DFT results

Cd3 Sc1(0001) slab in P63/mmc, No. 194, 4.8-Å-thick slab by r2SCAN -> surface energy γ 0.9 J/m²
Al2 In3 N6 Sc1 in P2/m, No. 10 by r2SCAN -> V/N 11 Å³ per atom
Ag1 Lu1 Se2 in P212121, No. 19 by PBEsol -> formation enthalpy -1.1 eV atom⁻¹
corundum-type indium oxide(0001) slab in R-3c, No. 167, 9.7-Å-thick slab by SevenNet-0+D3(BJ) (machine-learned potential) -> surface energy γ 1.3 J/m²
Co1 Fe1 Ni2 in Pmm2, No. 25 by r2SCAN -> total magnetic moment per atom 1.5 Bohr magnetons per atom
silicon disulfide (SiS2), slab cut parallel to the (110) plane, thickness ≈ 14 Å, Te substituted for the outermost S by HSE06 -> calculated smallest direct gap 2.541 eV
YNbO4 in P21, (100) surface, 5.2 Å film by PBE -> electron affinity (EA) 4.0 eV
O6 Sn1 Sr2 Ti1(100) slab in P4/mbm, No. 127, 11.3-Å-thick slab by SevenNet-l3i5 (machine-learned potential) -> surface energy γ 0.9 J/m²
spinel magnesium chromite, neutral Mg_Cr, 28-site supercell, all Δμ = 0 relative to the elemental phases by PBEsol (remark: not the ground state) -> E_form -1.7 eV
Si5 Sn1(100) slab in I-4m2, No. 119, 5.9-Å-thick slab passivated with hydrogen by LDA -> electron affinity (EA) 3.6 eV
iron indium sulfide (FeIn2S4) in I41/amd, No. 141, Cr_Fe, 1 out of 4 by PET-OMat-S (machine-learned potential) -> substitution energy -0.2 eV
Ga1 In1 S2 in R3m, No. 160 by PET-OMAD-S+D3(BJ) (machine-learned potential) -> formation enthalpy -0.6 eV atom⁻¹
Co1 Si1 Ti1 in Pnma, No. 62 by rev-vdW-DF2 -> electronic DOS in a window of about ±0.4 eV centered on the Fermi energy 0.788 states/eV per atom
Ca1 O12 Pb2 Sr1 Ti4 in I4/mmm, No. 139 by B3LYP (remark: doubtful: it includes the strain energy of another functional's geometry) -> energy of mixing ΔE_mix (reference states: SrPbTi2O6 and CaPbTi2O6, both in space group P4/mmm) 0.620 meV per atom
CrB-type nickel monoboride(100) slab, 8.7-Å-thick slab by PBE -> electronic DOS in a window of about ±0.2 eV centered on the Fermi energy 0.402 states/eV per atom
V2CP MAX phase in P63/mmc, No. 194, Cr_V, 25% Cr-doped by LDA -> electronic DOS in a window of about ±0.4 eV centered on the Fermi energy 0.657 states/eV per atom
Y4SO5 in P21212 by PBEsol -> S–neighbour distance averaged over the 4 closest atoms 2.717 angstrom
Au5 Cu1 Sn6 in P-3m1, No. 164, neutral V_Au (site 3 of 3), 36-site supercell, all Δμ = 0 relative to the elemental phases by r2SCAN -> E_form 0.5 eV
Li12 Mo1 N8 W1 in P-4m2, No. 115, neutral V_N (next to 6 Li and 1 Mo), 44-atom supercell by PBEsol -> total magnetic moment per cell 0.999 Bohr magnetons, maximum atom-resolved spin moment 0.345 Bohr magnetons
Hf3Zr3N4O6 in Cm, C substituting for N (site 4 of 4), 1 in 8 by PBEsol -> total magnetic moment per cell 0.999 Bohr magnetons, maximum atom-resolved spin moment 0.269 Bohr magnetons
Co9 Nb1 Ta2(0001) slab in P-3m1, No. 164, 6.3-Å-thick slab by PBE -> mean NN distance 2.521 angstrom, vertical distance between the film's topmost and bottommost nuclei 4.103 angstrom, closest atom–atom distance 2.519 angstrom
BiSbSeTe2 in R3m, I substituting for Te (next to 3 Bi), under +1.5% of biaxial strain in the (0001) plane, 7.14% I by PBE+D3(BJ) -> calculated energy gap between occupied and unoccupied states 0.000 eV
CsCl-type RuTi, Zn_Ti, 6.25% Zn-doped by r2SCAN -> lattice constant a 3.065 angstrom, mean distance between the dopant and its 8 nearest neighbours 2.690 angstrom, ΔV/V (per-atom volumes) -0.467 %
BST50 (BaSrTi2O6) in I4mm, No. 107 by PBE (remark: doubtful: the cell and its end members may not have kept one structure) -> energy of mixing ΔE_mix (reference states: BaTiO3 and SrTiO3, both in space group P4mm) 6.787 meV per atom